bcc tantalum by DFT-r2SCAN => net magnetic moment 0.00 μB per atom
Sc2ZnC (P4/nmm) by DFT-r2SCAN => net magnetic moment 0.00 μB per atom